First-principles data

compound; system; method; remark; result
a-InGaZnO4 model prepared by cooling at 3 K/ps; "O atom (bonded to 1 In, 2 Ga and 1 Zn; 2.86 Å from the defect) at an O vacancy holding one H (charge +1; as H on metal; the missing O was bonded to 3 In; nearest metals In at 2.1 Å, In at 2.1 Å, In at 2.2 Å, Zn at 2.9 Å and Ga at 3.4 Å)"; DFT-r2SCAN; "not checked against measurements; a learned potential made the glass; without the cell's charged background, about 0.2 eV higher per unit of positive charge; with the core hole its sign may differ"; "initial-state O 1s binding-energy shift (relative to its element's mean in the defect-free film) 0.38 eV; initial-state O 1s binding-energy shift (relative to the same atom without the defect) 0.30 eV"
amorphous 3:1:2 indium-gallium-zinc oxide; O atom (neighbours Zn at 1.98 Å (which has 4 O), Zn at 1.99 Å (5 O), In at 2.12 Å (6 O), In at 2.26 Å (5 O)), defect-free, quenched sample 6; DFT-r2SCAN; "not checked against measurements; a learned potential made the glass"; initial-state O 1s binding-energy shift (relative to its element's mean in the defect-free film) 0.08 eV